Computed values

At the r2SCAN+rVV10 shifted to the HSE06 gap level, SrCa2BiP (space group P4/mmm) shows a calculated blueshift of the absorption onset from the bandgap of 0.11 eV, a direct absorption edge (α = 10 μm⁻¹) of 1.36 eV, a linear absorption coefficient (direct transitions, 589 nm) of 27 per μm and an ideal solar cell efficiency for a 0.5 μm thick absorber with direct absorption only of 8.6 %.